Calculated properties

According to LDA, ZnC12 [P6/mmm] (on the lattice of LiC12) has a density of states within about 0.4 eV of the Fermi level of 0.162 states/eV per atom. At the PW91 level, ZrVSe$_{4}$ [Pc, No. 7] (biaxial ε$_{∥}$ = +0.8%, (001) plane) shows a density of states within about 0.4 eV of the Fermi level of 0.367 states/eV per atom, a spin polarisation near the Fermi level of 72.35 % and a largest spin moment on one atom of 1.259 μB. At the LDA level, ScB$_{5}$P$_{6}$ [Amm2, No. 38] shows a density of states within about 0.4 eV of the Fermi level of 0.259 states/eV per atom. According to PBE, Li7Ge2 [Cmmm] (on the lattice of Li7Sn2) has a density of states within about 0.4 eV of the Fermi level of 0.183 states/eV per atom, a shear modulus (Hill average) of 15.05 GPa, a Young's modulus (Hill average) of 34.07 GPa, a Poisson's ratio (Hill average) of 0.132, a longitudinal speed of sound in a polycrystal of 4.197 km/s and a transverse speed of sound in a polycrystal of 2.732 km/s. At the r²SCAN level, Ga3N2Sb [P3m1] (remark: doubtful) shows a density of states within about 0.4 eV of the Fermi level of 0.197 states/eV per atom. At the rSCAN level, Sr$_{4}$MoWCr$_{2}$O$_{12}$ [I4/mmm, No. 139] (remark: not the ground state; doubtful) shows a density of states within about 0.4 eV of the Fermi level of 0.183 states/eV per atom, a spin polarisation near the Fermi level of -53.51 % and a largest spin moment on one atom of 2.680 μB. At the rVV10 level, NbWMo2S8 [P-6m2] (remark: doubtful) shows a density of states within about 0.4 eV of the Fermi level of 0.195 states/eV per atom. According to rSCAN, ZrSi [Cmmm] (started as Pmm2) has a density of states within about 0.4 eV of the Fermi level of 0.454 states/eV per atom and an energy relative to the Cmmm structure of -0.26 meV/atom. According to r²SCAN, Hf$_{2}$Ti$_{3}$TaN$_{6}$ [Cm, No. 8] has a density of states within about 0.4 eV of the Fermi level of 0.369 states/eV per atom. At the PBEsol level, Ge$_{3}$As$_{4}$ [P6$_{3}$/m, No. 176] shows a density of states within about 0.4 eV of the Fermi level of 0.287 states/eV per atom. At the r²SCAN level, Hf$_{3}$Nb$_{3}$Al$_{2}$C$_{4}$ [P3m1, No. 156] shows a density of states within about 0.4 eV of the Fermi level of 0.310 states/eV per atom. According to r²SCAN, TiMo$_{2}$SnS$_{8}$ [C2/m, No. 12] (ε = +2.25% along [100], all other strain components zero) has a density of states within about 0.4 eV of the Fermi level of 0.463 states/eV per atom. At the PBE level, W5MoN6 [P-6m2] shows a density of states within about 0.4 eV of the Fermi level of 0.536 states/eV per atom. At the PBE level, Fe$_{2}$OF$_{3}$ [Amm2, No. 38] (remark: doubtful) shows a density of states within about 0.4 eV of the Fermi level of 0.623 states/eV per atom, a spin polarisation near the Fermi level of -72.60 % and a largest spin moment on one atom of 3.950 μB. According to PBEsol, AuNiS2 [R-3m] (on the lattice of AuCrS2) has a density of states within about 0.4 eV of the Fermi level of 0.610 states/eV per atom. According to rSCAN, CdFeO$_{2}$ [Pmmm, No. 47] (remark: doubtful: the cells may be in different spin or electronic states, so their differences needn't come from the stated change) has a density of states within about 0.4 eV of the Fermi level of 0.206 states/eV per atom and a largest spin moment on one atom of 3.553 μB. At the PBE level, NiAl$_{5}$ [R$\bar{3}$c, No. 167] shows a density of states within about 0.4 eV of the Fermi level of 0.482 states/eV per atom. According to PBEsol, Co$_{2}$OS [R$\bar{3}$m, No. 166] (spin polarisation off) (remark: doubtful) has a density of states within about 0.4 eV of the Fermi level of 1.310 states/eV per atom. According to r²SCAN+D3(BJ), MoNbAl$_{4}$ [P2, No. 3] has a density of states within about 0.4 eV of the Fermi level of 0.677 states/eV per atom. At the PBE+D3(BJ) level, HfNb$_{3}$S$_{8}$ [P$\bar{3}$m1, No. 164] shows a density of states within about 0.4 eV of the Fermi level of 0.458 states/eV per atom. At the PBE level, Mo$_{4}$CP$_{2}$ [P$\bar{6}$2m, No. 189] shows a density of states within about 0.4 eV of the Fermi level of 0.628 states/eV per atom. At the PBE level, Fe$_{7}$Co$_{4}$Ni$_{3}$ [Pm, No. 6] shows a density of states within about 0.4 eV of the Fermi level of 1.015 states/eV per atom, a spin polarisation near the Fermi level of -44.07 % and a largest spin moment on one atom of 2.566 μB. At the revPBE level, MnS$_{2}$ (manganese disulfide) [Pa$\bar{3}$, No. 205] shows a density of states within about 0.4 eV of the Fermi level of 0.565 states/eV per atom, a spin polarisation near the Fermi level of -95.73 % and a largest spin moment on one atom of 1.091 μB. Experiment gives MnS2 (pyrite, Pa-3) an ordered moment of 5 μB (for Mn). At the PBE level, TaNbC$_{2}$ [P$\bar{6}$, No. 174] shows a density of states within about 0.4 eV of the Fermi level of 0.521 states/eV per atom.